Calculations on TaVS5 (Pmm2) with DFT (LDA) yield a net moment of 0.05 μB/atom.